Calculated properties

[HSE06+D3(BJ)] an O dangling bond (backed by two Al) with added H near the interface of amorphous Al2O3 on monolayer WSe2, 1.5 Å into the amorphous Al2O3 from interface 1 (remark: one site in one model; a lower structure may be missing; not checked against measurements): passivation reaction energy (negative if exothermic) exchanging atoms with H2 molecules (Fermi level at mid-gap of monolayer WSe2) = -0.57 eV
[transition-state theory on rev-vdW-DF2//r²SCAN+rVV10] pristine TiN(100), reaction Ru(dmbd)(CO)3 → Ru(dmbd)(CO)2* + CO* (Ru(dmbd)(CO)3 = tricarbonyl(2,3-dimethylbutadiene)ruthenium) at a full inhibitor layer of pyridine (bound by pyridine → C5H4N* + ½ H2; 4.5 per nm²), less one molecule per cell,, 1.78 nm² cell, gas at 10 Pa (remark: not checked against measurements; with estimated vibrations): log10 of the rate constant of the reverse reaction in s⁻¹ at 250 °C = 5.3
[ωB97X-D3(BJ)] gaseous MoF2Cl2, name: dichlorodifluoromolybdenum: energy of zero-point vibrations = 0.180 eV, lowest harmonic vibrational frequency = 100 1/cm, highest vibrational frequency in the harmonic approximation = 705 1/cm
[ωB97M-V//ωB97X-D3(BJ)] the gas-phase dissociative ionization e⁻ + TiCl3(OAc) → TiCl3⁺ + OAc + 2 e⁻ (remark: not checked against measurements): thermochemical threshold at 0 K = 13.07 eV
[HSE06] α-quartz silicon dioxide, interstitial Ag atom, charge +2, spin 1/2, about C2 symmetry, nucleus: Si with 4 O at 1.57 to 1.69 Å, 2.88 Å from the atom with the most spin, mean of 2 alike (remark: the isotropic part lacks core polarization): ²⁹Si A-tensor principal component of least magnitude = 6.23 MHz, ²⁹Si A-tensor principal component of second-largest magnitude = 6.64 MHz, largest-magnitude principal value of the ²⁹Si hyperfine tensor = 7.49 MHz
[B2GP-PLYP-D3(BJ)//ωB97X-D3(BJ)] cleavage of the AsH(NH2)–H bond in gas-phase AsH2(NH2) (remark: not checked against measurements): bond dissociation energy at 0 K = 2.80 eV
[r²SCAN+rVV10] free-standing (011)-oriented film of polar orthorhombic HfO2 (Pmn21, 5 cation layers thick), indexed on a 3.4 × 5.1 × 3.8 Å cell, with 1 × (F⁻ added on the positive face and O replaced by F on the negative face) per 43 Å² cell (remark: not checked against measurements; includes the effect of the field from its faces' net charge; it may have no barrier to the lower form; only metastable): slab excess energy over the bulk crystal and isolated HF and H2O at 0 K, divided by the combined area of both faces = 1.069 J/m^2, excess energy over the bulk monoclinic (P21/c) polymorph and free HF and H2O molecules at 0 K = 399.9 meV per cation, ΔE above the lowest-energy configuration found for the same film = 28 meV per cation
[rev-vdW-DF2//r²SCAN+rVV10] otherwise adsorbate-free Si(001)-(2×1) capped by one monolayer of Ge, reaction Ge2H5* → GeH2* + GeH3* (decomposition of an adsorbed fragment; the group's GeH3 moves to a surface Ge atom that is three or more bonds from its site, and its Ge atom bonds to a surface Ge atom that is bonded to its site) at the two atoms of one dimer (Ge-Ge2H5 and Ge-H), 2.36 nm² cell (remark: not checked against measurements; other bonds change too): energy of the products relative to the reactants = -0.62 eV
[r²SCAN+rVV10] amorphous Ta2O5, one N2 molecule (remark: not checked against measurements; a learned potential made the glass; in some cells a lower path may be missing, or what the saddle joins is unconfirmed, or the top is approximate, as no saddle converged): permeation energy barrier ΔE_perm (top of the easiest pathway through the glass, with the free gas as zero), median value for 5 cells = 2.58 eV, permeation barrier including zero-point energy, from the gas phase to the top of the easiest path through the glass (median over 5 cells) = 2.65 eV, median diffusion barrier over 5 cells (highest point on the lowest-barrier path through the glass, relative to the lowest-energy site) = 2.47 eV, E_diff incl. ZPE (top of easiest path through the glass vs. lowest site, median of 5 cells) = 2.47 eV
[PBE0-D3(BJ)] gaseous AlMeCl2(NCMe), NCMe: acetonitrile: permanent dipole moment = 9.35 D, highest occupied molecular orbital (HOMO) energy = -7.65 eV, computed H-L gap = 6.43 eV, E_ZPE = 226.1 kJ mol⁻¹, entropy at 298 K and standard pressure = 443 J/(mol K), harmonic wavenumber of the most intense infrared absorption = 518 1/cm
[r²SCAN+rVV10] W(110) with a (2×1) overlayer of 0.5 ML O in threefold hollow sites, reaction aniline → NHPh* + H* (by N-H scission, on the surface's metal atoms), 1.13 nm² cell (remark: not checked against measurements): reaction energy before product desorption, relative to the separated reactants = -1.94 eV
[r²SCAN + spin-orbit coupling] CaPtGe2 in Immm, r2SCAN structure, axes a < b < c: average Fermi velocity = 5.88 ×10⁵ m/s